DFT results

Compound, Space group, Method, Result
orthorhombic KLiThSe₃, Cmcm, r2SCAN+rVV10, K 3p PDOS per atom integrated over occupied states 6.0; centroid of the occupied K 3p PDOS (E_VBM = 0) -12.79 eV; Th 6d PDOS per atom integrated over occupied states 2.3; Th 5f PDOS per atom integrated over occupied states 0.6; centroid of the occupied Th 5f PDOS (E_VBM = 0) -0.67 eV; Se 4p PDOS per atom integrated over occupied states 4.8
triclinic BiAuS₂, P1, r2SCAN+rVV10, Bi 6s PDOS per atom integrated over occupied states 2.0; centroid of the occupied Bi 6s PDOS (E_VBM = 0) -10.53 eV; Bi 6p PDOS per atom integrated over occupied states 2.3; Au 5d PDOS per atom integrated over occupied states 9.5; centroid of the occupied Au 5d PDOS (E_VBM = 0) -3.75 eV; S 3p PDOS per atom integrated over occupied states 4.6
orthorhombic Ti₂V₂Al₃, Cmmm, r2SCAN, Ti 3d PDOS per atom integrated over occupied states 3.0; mean energy of the filled titanium 3d states measured from the Fermi level -1.41 eV; V 3d PDOS per atom integrated over occupied states 4.0; mean energy of the filled vanadium 3d states measured from the Fermi level -1.50 eV; Al 3p PDOS per atom integrated over occupied states 2.4; mean energy of the filled aluminum 3p states measured from the Fermi level -3.20 eV
MgGa4Sn, P-1, r2SCAN, Ga 4s PDOS per atom integrated over occupied states 1.2; mean energy of the filled gallium 4s states measured from the Fermi level -6.15 eV; Ga 4p PDOS per atom integrated over occupied states 2.2; mean energy of the filled gallium 4p states measured from the Fermi level -3.69 eV; Sn 5s PDOS per atom integrated over occupied states 1.5; mean energy of the filled tin 5s states measured from the Fermi level -6.71 eV
orthorhombic La₆PdAg₅, Cmmm, r2SCAN, Ag 4d PDOS per atom integrated over occupied states 9.7; mean energy of the filled silver 4d states measured from the Fermi level -5.07 eV
monoclinic Rb₃BiPu₂O₉, C2, r2SCAN+U, Rb 4p PDOS per atom integrated over occupied states 5.9; centroid of the occupied Rb 4p PDOS (E_VBM = 0) -9.45 eV; Bi 6s PDOS per atom integrated over occupied states 1.7; centroid of the occupied Bi 6s PDOS (E_VBM = 0) -8.12 eV; Bi 6p PDOS per atom integrated over occupied states 1.4; centroid of the occupied Bi 6p PDOS (E_VBM = 0) -3.39 eV
tetragonal RbLiHgSe₂, I4̄m2, r2SCAN+rVV10, Rb 4p PDOS per atom integrated over occupied states 6.0; centroid of the occupied Rb 4p PDOS (E_VBM = 0) -10.80 eV; Hg 5d PDOS per atom integrated over occupied states 10; centroid of the occupied Hg 5d PDOS (E_VBM = 0) -6.58 eV; Se 4p PDOS per atom integrated over occupied states 5.1; centroid of the occupied Se 4p PDOS (E_VBM = 0) -1.72 eV
trigonal CuCoCrF₆, P3̄1c, r2SCAN+U, Cu 3d PDOS per atom integrated over occupied states 9.8; centroid of the occupied Cu 3d PDOS (E_VBM = 0) -0.49 eV; Co 3d PDOS per atom integrated over occupied states 7.1; centroid of the occupied Co 3d PDOS (E_VBM = 0) -5.10 eV; Cr 3d PDOS per atom integrated over occupied states 3.9; centroid of the occupied Cr 3d PDOS (E_VBM = 0) -4.81 eV
tetragonal Sr₂Ir₃InGa₄, P4̄m2, r2SCAN, Ir 5d PDOS per atom integrated over occupied states 8.2; mean energy of the filled iridium 5d states measured from the Fermi level -2.38 eV; In 5s PDOS per atom integrated over occupied states 1.0; mean energy of the filled indium 5s states measured from the Fermi level -6.64 eV; In 5p PDOS per atom integrated over occupied states 2.3; mean energy of the filled indium 5p states measured from the Fermi level -3.72 eV
monoclinic Ba₂Ca₃Sn₄, P2₁/c, r2SCAN, Ba 5p PDOS per atom integrated over occupied states 6.0; mean energy of the filled barium 5p states measured from the Fermi level -13.55 eV; Sn 5s PDOS per atom integrated over occupied states 1.7; mean energy of the filled tin 5s states measured from the Fermi level -6.65 eV; Sn 5p PDOS per atom integrated over occupied states 3.8; mean energy of the filled tin 5p states measured from the Fermi level -1.22 eV
tetragonal BeGa₂S₄, I4̄, r2SCAN, Ga 4s PDOS per atom integrated over occupied states 0.9; centroid of the occupied Ga 4s PDOS (E_VBM = 0) -7.23 eV; Ga 4p PDOS per atom integrated over occupied states 1.6; S 3p PDOS per atom integrated over occupied states 4.5; centroid of the occupied S 3p PDOS (E_VBM = 0) -2.46 eV
trigonal Y₂HfN₃, P3̄m1, r2SCAN, Y 4d PDOS per atom integrated over occupied states 1.6; mean energy of the filled yttrium 4d states measured from the Fermi level -3.79 eV; Hf 5d PDOS per atom integrated over occupied states 2.1; mean energy of the filled hafnium 5d states measured from the Fermi level -4.55 eV; N 2p PDOS per atom integrated over occupied states 4.2; mean energy of the filled nitrogen 2p states measured from the Fermi level -4.22 eV
rock-salt ScSb, Fm-3m, r2SCAN+rVV10, Sc 3d PDOS per atom integrated over occupied states 1.8; mean energy of the filled scandium 3d states measured from the Fermi level -2.21 eV; Sb 5s PDOS per atom integrated over occupied states 1.6; mean energy of the filled antimony 5s states measured from the Fermi level -9.36 eV; Sb 5p PDOS per atom integrated over occupied states 4.0; mean energy of the filled antimony 5p states measured from the Fermi level -2.53 eV
orthorhombic Ir₂AuZn₈, Cmmm, r2SCAN, Ir 5d PDOS per atom integrated over occupied states 8.6; mean energy of the filled iridium 5d states measured from the Fermi level -2.87 eV; Au 5d PDOS per atom integrated over occupied states 9.8; mean energy of the filled gold 5d states measured from the Fermi level -5.41 eV; Zn 3d PDOS per atom integrated over occupied states 10; mean energy of the filled zinc 3d states measured from the Fermi level -7.56 eV
orthorhombic Bi₂OSF₂, Pmc2₁, r2SCAN+rVV10, Bi 6s PDOS per atom integrated over occupied states 1.8; centroid of the occupied Bi 6s PDOS (E_VBM = 0) -8.52 eV; Bi 6p PDOS per atom integrated over occupied states 1.4; centroid of the occupied Bi 6p PDOS (E_VBM = 0) -3.41 eV; O 2p PDOS per atom integrated over occupied states 5.0; centroid of the occupied O 2p PDOS (E_VBM = 0) -2.27 eV
LaCo2SnSb, P4/nmm, r2SCAN, Sn 5s PDOS per atom integrated over occupied states 1.4; mean energy of the filled tin 5s states measured from the Fermi level -7.69 eV; Sn 5p PDOS per atom integrated over occupied states 2.8; mean energy of the filled tin 5p states measured from the Fermi level -3.14 eV; Sb 5s PDOS per atom integrated over occupied states 1.5; mean energy of the filled antimony 5s states measured from the Fermi level -10.04 eV
Sc8PdCu2, C2/m, r2SCAN, Sc 3d PDOS per atom integrated over occupied states 1.9; mean energy of the filled scandium 3d states measured from the Fermi level -1.32 eV; Pd 4d PDOS per atom integrated over occupied states 9.2; mean energy of the filled palladium 4d states measured from the Fermi level -3.87 eV; Cu 3d PDOS per atom integrated over occupied states 9.6; mean energy of the filled copper 3d states measured from the Fermi level -3.54 eV
triclinic C₆H₁₀Cl₂N₂, P1̄, r2SCAN+rVV10, C 2p PDOS per atom integrated over occupied states 2.8; centroid of the occupied C 2p PDOS (E_VBM = 0) -5.09 eV; H 1s PDOS per atom integrated over occupied states 0.6; centroid of the occupied H 1s PDOS (E_VBM = 0) -6.09 eV; N 2p PDOS per atom integrated over occupied states 3.7; centroid of the occupied N 2p PDOS (E_VBM = 0) -6.92 eV
trigonal Ti₃VGa₂, P3̄m1, r2SCAN, Ti 3d PDOS per atom integrated over occupied states 2.9; mean energy of the filled titanium 3d states measured from the Fermi level -1.54 eV; V 3d PDOS per atom integrated over occupied states 3.9; mean energy of the filled vanadium 3d states measured from the Fermi level -1.39 eV; Ga 4s PDOS per atom integrated over occupied states 1.2; mean energy of the filled gallium 4s states measured from the Fermi level -6.92 eV
monoclinic Ca₂Cu₇Zn₃, P2/m, r2SCAN, Cu 3d PDOS per atom integrated over occupied states 9.8; mean energy of the filled copper 3d states measured from the Fermi level -3.17 eV; Zn 3d PDOS per atom integrated over occupied states 10; mean energy of the filled zinc 3d states measured from the Fermi level -7.59 eV
MgCoF4, I41md, r2SCAN+U, Co 3d PDOS per atom integrated over occupied states 7.1; centroid of the occupied Co 3d PDOS (E_VBM = 0) -2.12 eV; F 2p PDOS per atom integrated over occupied states 5.8; centroid of the occupied F 2p PDOS (E_VBM = 0) -4.05 eV
GeNTe, Cm, r2SCAN+rVV10, Ge 4s PDOS per atom integrated over occupied states 1.8; centroid of the occupied Ge 4s PDOS (E_VBM = 0) -7.10 eV; Ge 4p PDOS per atom integrated over occupied states 2.1; centroid of the occupied Ge 4p PDOS (E_VBM = 0) -2.55 eV; N 2p PDOS per atom integrated over occupied states 3.0; centroid of the occupied N 2p PDOS (E_VBM = 0) -7.24 eV
Zn7Ga12Al, R-3, r2SCAN, Al 3p PDOS per atom integrated over occupied states 2.5; mean energy of the filled aluminum 3p states measured from the Fermi level -5.12 eV
hexagonal LaCo₃SiB, P6/mmm, r2SCAN, Si 3p PDOS per atom integrated over occupied states 2.9; mean energy of the filled silicon 3p states measured from the Fermi level -3.93 eV; B 2p PDOS per atom integrated over occupied states 2.6; mean energy of the filled boron 2p states measured from the Fermi level -3.86 eV
rhombohedral Y₂BiAs, R3̄m, r2SCAN+rVV10, Y 4d PDOS per atom integrated over occupied states 1.9; Bi 6s PDOS per atom integrated over occupied states 1.6; mean energy of the filled bismuth 6s states measured from the Fermi level -10.65 eV; Bi 6p PDOS per atom integrated over occupied states 3.8; mean energy of the filled bismuth 6p states measured from the Fermi level -2.08 eV; As 4s PDOS per atom integrated over occupied states 1.5
hexagonal Ti₃Ni₂Ga₃, P6̄2m, r2SCAN, Ti 3d PDOS per atom integrated over occupied states 2.9; mean energy of the filled titanium 3d states measured from the Fermi level -2.15 eV; Ni 3d PDOS per atom integrated over occupied states 8.8; mean energy of the filled nickel 3d states measured from the Fermi level -2.77 eV; Ga 4s PDOS per atom integrated over occupied states 1.1; mean energy of the filled gallium 4s states measured from the Fermi level -6.98 eV
monoclinic CaLa₃Mn₄O₁₀, Pc, r2SCAN+U, O 2p PDOS per atom integrated over occupied states 5.0; centroid of the occupied O 2p PDOS (E_VBM = 0) -3.96 eV
CeHg2, P6/mmm, r2SCAN, Ce 5d PDOS per atom integrated over occupied states 2.6; mean energy of the filled cerium 5d states measured from the Fermi level -2.20 eV; Ce 4f PDOS per atom integrated over occupied states 1.2; mean energy of the filled cerium 4f states measured from the Fermi level -0.39 eV; Hg 5d PDOS per atom integrated over occupied states 9.9; mean energy of the filled mercury 5d states measured from the Fermi level -7.78 eV
hexagonal BaAg₂Ga, P6₃/mmc, r2SCAN, Ba 5p PDOS per atom integrated over occupied states 6.0; mean energy of the filled barium 5p states measured from the Fermi level -14.21 eV; Ag 4d PDOS per atom integrated over occupied states 9.8; mean energy of the filled silver 4d states measured from the Fermi level -5.09 eV; Ga 4s PDOS per atom integrated over occupied states 1.5; mean energy of the filled gallium 4s states measured from the Fermi level -6.33 eV
monoclinic Ac₂Fe₂Si₂C, C2/m, r2SCAN, Ac 6d PDOS per atom integrated over occupied states 2.2; Ac 5f PDOS per atom integrated over occupied states 0.4; mean energy of the filled actinium 5f states measured from the Fermi level -3.23 eV; Fe 3d PDOS per atom integrated over occupied states 6.7; mean energy of the filled iron 3d states measured from the Fermi level -2.51 eV; Si 3p PDOS per atom integrated over occupied states 3.0
tetragonal NaBiW₂O₈, I4̄, r2SCAN, O 2p PDOS per atom integrated over occupied states 4.8; centroid of the occupied O 2p PDOS (E_VBM = 0) -2.62 eV
K6CoSe4, P63mc, r2SCAN+rVV10, K 3p PDOS per atom integrated over occupied states 6.0; centroid of the occupied K 3p PDOS (E_VBM = 0) -13.97 eV; Co 3d PDOS per atom integrated over occupied states 7.5; centroid of the occupied Co 3d PDOS (E_VBM = 0) -2.11 eV; Se 4p PDOS per atom integrated over occupied states 5.3; centroid of the occupied Se 4p PDOS (E_VBM = 0) -1.44 eV